Computed values

r²SCAN run on non-crystalline In–Ga–Zn oxide with [In]:[Ga]:[Zn] = 3:1:2, O atom (bonded to 1 In, 1 Ga and 2 Zn; 3.71 Å from the defect) at interstitial H (charge +1; as a hydroxyl; nearest metals Zn at 2.3 Å, Zn at 2.3 Å, Zn at 2.5 Å, In at 2.6 Å and In at 2.7 Å) (remark: such values missed their lab check; a learned potential made the glass) finished: ¹⁷O quadrupole coupling C_Q (eQV_zz/h) = -2.17 MHz, EFG asymmetry parameter η = 0.23
G0W0@r²SCAN + r²SCAN relaxation energies run on ScAl7N8 in Cm, Cr on Al's site, an ordered alloy, on the 2a site with 4 N neighbours at a mean 1.91 Å (remark: less sure for a partly filled d or f shell; an unsure finite-size correction; the carriers may be the host's own; a charge may not be stable; the host's gap may be too narrow; not converged with the cell's size; not checked against measurements) finished: triple donor level (+2/+3) above Ev = 0.42 eV
one-shot HSE06 on r²SCAN+rVV10 orbitals and geometries run on freestanding (011)-oriented monoclinic HfO2 (P21/c) thin film with a thickness of 8 cation layers, surface peroxide formed by adding 1 O to each face of the 37 Å² cell (remark: not checked against measurements) finished: surface energy γ (mean of both faces, relative to the crystal and free O2 at 0 K) = 1.72 J m⁻², total energy referenced to the bulk monoclinic (P21/c) crystal and isolated O2 molecules at T = 0 K = 498.8 meV per cation, energy change on O2 uptake by the bare film to form peroxide, per oxygen atom added (negative if favored) = 0.235 eV, ΔIP vs. bare film (bulk VBM reference, mean of both surfaces) = 1.32 eV
RPBE//r²SCAN+rVV10 run on Si(001)-2×1 surface with a single subsurface Sb atom beneath the reactive site, otherwise clean, reaction Cl* + H* → HCl(g) (recombinative desorption) at the two atoms of one dimer (Si-Cl and Si-H), in-plane supercell area 2.36 nm² (remark: r2SCAN+rVV10 missed its lab check on barriers; a lower path may exist; no saddle was found) finished: activation barrier = 2.33 eV
r²SCAN ΔSCF on r²SCAN+rVV10 geometries run on β-Si3N4(0001) termination carrying 6.0 NH2 + 6.0 NH per nm², N atom (in H6HfN3; bonded to 2 H and Hf; accepting an H bond from N; one of 3 alike) of the adsorbed product of the step N-HfCl(NH2)2* + NH3 → N-Hf(NH2)3* + HCl (earlier: HfCl4 binds at N-H and loses Cl as HCl, then NH3 replaces the grafted group's Cl with NH2, releasing HCl (twice)), adsorption density 0.67 nm⁻² (remark: its lab check passed, but had no case like this; the product may have lower forms) finished: N 1s core ionization energy (relative to the vacuum level of the surface with no adsorbate, calibrated using one experimental peak) = 401.16 eV, N 1s relative binding energy (substrate line set to zero) = 0.74 eV, initial-state component of the N 1s binding energy shift with respect to the substrate line = -0.04 eV, final-state component of the N 1s CLS (referenced to the substrate line) = 0.78 eV
optB88-vdW//rev-vdW-DF2 run on dissociation of Al(iPr-AMD)(CH3)2* into Al(CH3)2* and iPr-AMD* on the Al/Ni-terminated NiAl(110) surface, iPr-amd: N,N'-diisopropylacetamidinate (remark: this method puts whole depositions too far uphill) finished: reaction energy E_rxn, non-interacting separate adsorbates = -0.11 eV
PBEsol ΔSCF on HSE06 geometries run on nitrided SiO2/Si(001), added S atom (bonded to 2 Si at 2.10 Å with an angle of 108°; 2.1 Å into the amorphous SiO2 from the interface) at an N dangling bond (backed by two Si) with S in place of the N (charge 0; 2.1 Å into the amorphous SiO2 from the interface) in a stack (remark: atoms' shifts narrowly missed their lab check; one small model of the interface) finished: binding energy of the sulfur 2p3/2 core level with respect to the top of the silicon valence band, calibrated on one measured line = 162.36 eV
scalar-relativistic r²SCAN run on pair of neutral Zn and Sr atoms in vacuum, positive sign corresponds to δ+ on Sr, lowest electronic state obtained finished: dipole moment at R = 1.2 Å = 6.97 D, dipole moment at R = 1.3 Å = 7.15 D, dipole moment at R = 1.4 Å = 7.29 D, dipole moment at R = 1.5 Å = 7.42 D, dipole moment at R = 1.6 Å = 7.56 D, dipole moment at R = 1.8 Å = 7.89 D
harmonic transition-state theory on RPBE//rev-vdW-DF2 run on CH3CH2I* dissociation to CH2CH2I* + H* at the (111) surface of iridium (remark: further bonds break past the saddle) finished: log10 kf(200 °C) in s⁻¹ = 10.6, log10 kf(300 °C) in s⁻¹ = 11.0, log10 kf(400 °C) in s⁻¹ = 11.3, base-10 logarithm of the per-site reverse rate constant in s⁻¹ at 300 °C and unit coverages = 12.1, common logarithm of the reaction probability per molecule striking the surface from the gas at 300 °C = -4.3
PBEsol ΔSCF on r²SCAN+rVV10 geometries run on pristine Ru(0001), N atom (in C2H6N; bonded to 2 C, and to 2 Ru of the surface) of the adsorbed product of the step Hf(NMe2)4 → Hf(NMe2)3* + NMe2*, adsorption density 0.99 nm⁻² (remark: not checked against measurements; the product may have lower forms) finished: N 1s CLS (reference: N bonded to 2 C and Hf in gaseous Hf(NMe2)4, adsorbate-free surface WF added) = 0.71 eV
ωB97M-V//ωB97X-D3(BJ) run on the gas-phase dissociative ionization e⁻ + SiClBr2I → SiClBr2 + I⁺ + 2 e⁻ (remark: not checked against measurements) finished: minimum energy thermochemically required for the reaction at 0 K = 13.30 eV
r²SCAN-D4//ωB97X-D3(BJ) run on gaseous Ni(CO)3, name: tricarbonylnickel (remark: not checked against measurements) finished: vertical EA = 1.21 eV, EA_ad = 1.48 eV, vertical detachment energy (VDE) of the anion = 1.48 eV
LAK ΔSCF on r²SCAN geometries run on a-InZnO (In:Zn = 5:1), O atom (of a hydroxyl; neighbours In at 2.24 Å (which has 6 O), In at 2.27 Å (6 O), In at 2.33 Å (6 O); H at 1.007 Å; 1.01 Å from the defect) at interstitial H (charge +1; as a hydroxyl; nearest metals Zn at 2.2 Å, In at 2.5 Å, In at 2.5 Å, Zn at 2.7 Å and In at 2.8 Å) (remark: a learned potential made the glass; without the cell's charged background, about 0.2 eV higher per unit of positive charge) finished: O 1s XPS binding energy shift vs. the mean over O atoms in the defect-free film = 1.35 eV
rev-vdW-DF2//r²SCAN+rVV10 run on bare Re(0001) surface, etch step Cl2(g) → 2 Cl (each on 3 Re) (Cl2 breaking its Cl-Cl bond), 1.05 nm² slab cell (remark: not checked against measurements) finished: E(product) − E(separated reactants) = -4.97 eV
r²SCAN run on cubic Y2O3 in Ia-3, interstitial O, charge 0 (remark: such values missed their lab check, which had only other elements) finished: Y 3d binding energy shift from the defect-free crystal in the initial-state approximation, for one atom 2.2 Å from the defect centre (lower value of 2 site types at this distance) = -0.20 eV, Y 3d BE shift vs. defect-free bulk in the initial-state approximation (single atom 2.2 Å from the defect centre, higher-valued of 2 environments at this distance) = -0.02 eV, Y 3d initial-state CLS (binding-energy scale, perfect-crystal reference) of one atom at a distance of 2.4 Å from the defect centre = 0.21 eV, initial-state chemical shift of the Y 3d binding energy with respect to the defect-free host, averaged over 2 atoms located 3.5 Å from the center of the defect = 0.05 eV, Y 3d initial-state CLS (binding-energy scale, perfect-crystal reference) of one atom at a distance of 3.7 Å from the defect centre = 0.02 eV, Y 3d initial-state CLS (binding-energy scale, perfect-crystal reference) of one atom at a distance of 4.8 Å from the defect centre = -0.12 eV
TASK on r²SCAN geometries run on GaN (P63mc) with Ge on 1.39% of the Ga sites (6.1×10²⁰ cm⁻³), periodic array of neutral dopants, at the undoped r2SCAN lattice, no spin-orbit coupling (remark: not checked against measurements) finished: EF − EC = 0.940 eV
scalar-relativistic CCSD(T) run on pair of neutral Fe and Au atoms in vacuum, lowest state identified, atoms colliding head-on, vs. initial relative kinetic energy (remark: not checked against measurements) finished: closest-approach distance at 1 eV = 1.889 Å, closest-approach distance at 3 eV = 1.790 Å, closest-approach distance at 10 eV = 1.605 Å, closest-approach distance at 30 eV = 1.378 Å, closest-approach distance at 100 eV = 1.101 Å
HSE run on an adatom of H on free-standing monolayer SnSe (puckered) (remark: such sites, shapes and spins missed their lab check) finished: overall spin moment when the charge is +1 = 0.0 Bohr magnetons, d_min(H–Sn) in charge state +1 = 1.70 Å, height of the H atom above the outermost atomic plane (q = +1) = 1.08 Å, net Bader charge of H in the +1 charge state = -0.26 e, overall spin moment when the charge is 0 = 1 Bohr magnetons, d_min(H–Sn) in charge state 0 = 1.78 Å
rev-vdW-DF2//r²SCAN+rVV10 run on fluorinated α-Al2O3(0001), with 15.3 F per nm², reaction Al* + 3 F* + 2 SiH4(g) → Al vacancy + AlH2F(g) + 2 SiH3F(g) at a top Al atom (originally bonded to 3 O and 3 F), 1.37 nm² cell (remark: r2SCAN+rVV10 missed its lab check on which materials etch) finished: net reaction energy per atom removed = 5.09 eV
PBEsol + dilute-defect thermodynamics with r²SCAN vibrations run on AuAl2 in Fm-3m, Al on Au's site (remark: not checked against measurements) finished: log10 ceq (per lattice site) at 400 °C, stoichiometric composition = -9.4, lg cd at thermal equilibrium, 400 °C, +0.2 at.% Al off stoichiometry, cd per lattice site = -2.7, lg cd at thermal equilibrium, 400 °C, +0.2 at.% Au off stoichiometry, cd per lattice site = -16.3
LAK run on MgCu4Sn in F-43m, r2SCAN structure finished: average Fermi velocity = 8.53 ×10⁵ m/s
r²SCAN run on a-InZnO (In:Zn = 1:1), In atom (bonded to 6 O; 3.93 Å from the defect) at an O vacancy holding one H (charge +1; as H on metal; the missing O was bonded to 3 In and 1 Zn; nearest metals Zn at 2.0 Å, In at 2.2 Å, In at 2.2 Å, In at 2.7 Å and Zn at 3.3 Å) (remark: not checked against measurements; a learned potential made the glass; without the cell's charged background, about 0.2 eV higher per unit of positive charge; with the core hole its sign may differ) finished: initial-state contribution to the In 1s binding energy shift from the average over In atoms in the defect-free film = -0.06 eV, In 1s binding energy shift without final-state effects, relative to the same atom in the absence of the defect = 0.08 eV
r²SCAN+rVV10//rev-vdW-DF2 run on reaction NH3* + I* → NH2* + HI* on the Ni/Si-terminated NiSi(111) surface (remark: the same calculation in rev-vdW-DF2 missed its lab check) finished: activation energy relative to the separately adsorbed reactants = 1.71 eV
ωB97M-V//ωB97X-D3(BJ) run on gas-phase ion-pair production with cation rearrangement (e⁻ + V(SiH3)Cl3 → V(SiH3)Cl2⁺ + Cl⁻ + e⁻) (remark: not checked against measurements; unsure, as CCSD(T) disagrees) finished: minimum energy thermochemically required for the reaction at 0 K = 6.93 eV
r²SCAN+rVV10 run on ZnO (wurtzite), Cd content 33.3% of cation sites, zero stress, one Zn32Cd16O48 special quasirandom structure (SQS) finished: cell volume normalised by the number of cation sites = 25.97 Å3, lattice constant ratio (c/a) = 1.596, average internal structural parameter u = 0.3826
r²SCAN run on TiN(001)/a-SiO2/TiN(001) MIM structure with 1.7 added oxygen atoms per nm², O atom (bonded to 2 Si at 1.60 to 1.63 Å with an angle of 135°; 3.6 Å into the amorphous SiO2 from the electrode's outer plane) in a stack (remark: one small model of the interface) finished: q_Bader(O) in the ground state = -1.67 e, change in the atom's electron count on creating its core hole, for bands within about 1 eV of the Fermi level = 0.00
ωB97M-V//ωB97X-D3(BJ) run on the gas-phase dissociative ionization e⁻ + MoO2(OH) → MoO2 + OH⁺ + 2 e⁻ (remark: not checked against measurements) finished: minimum energy thermochemically required for the reaction at 0 K = 17.83 eV
LAK on r²SCAN geometries run on amorphous phase of InGaZnO4 (270 K/ps quench), Zn atom (bonded to 5 O at 1.95 to 2.13 Å), pristine, quenched model 6 (remark: such values missed their lab check; a learned potential made the glass) finished: ⁶⁷Zn quadrupolar coupling constant C_Q = 27.4 MHz
HSE06 (relaxed in HSE06) run on H2 molecule at an interstitial site in amorphous InGaZnO with an In:Ga:Zn ratio of 3:2:1, vs. gas-phase H2, Fermi level set to the CB edge (remark: a learned potential made the glass; not checked against measurements) finished: standard deviation σ of the defect formation energy over sites neighbouring voids for intact H2 in the 0 charge state = 0.12 eV
HSE06 + Boltzmann transport with a constant mean free path run on orthorhombic CaAuIn2 in Cmcm, no. 63, structure optimized with r2SCAN, axes chosen so that b > c > a (remark: not checked against measurements) finished: orbital MR (B ⊥ I, Bλ = 100 T nm, three-axis average) = 1.8 %, orbital MR (B ⊥ I, Bλ = 1000 T nm, three-axis average) = 36 %, longitudinal orbital MR (three-axis average, field × mean free path = 100 T nm) = 0.69 %, longitudinal orbital MR (three-axis average, field × mean free path = 1000 T nm) = 14 %
r²SCAN molecular dynamics run on Si in Fd-3m, recoiling Si atom, bonded to 4 Si, 144-atom cell at 0 K, kicked along [-1 0.19 0], 47° from pointing at a bonded neighbour, on a line that passes 1.5 Å from the Si atom 4.3 Å ahead finished: peak displacement of the struck atom (22.6 eV recoil) = 5.66 Å, peak displacement of the struck atom (24.8 eV recoil) = 5.65 Å
GGA-PBEsol run on orthorhombic Hf3As2 in Pnma, no. 62, r2SCAN-optimized geometry with lattice parameters b < c < a finished: ballistic-limit conductance per cross-sectional area, current crossing the (111) plane = 0.236 ×10¹⁵ S/m²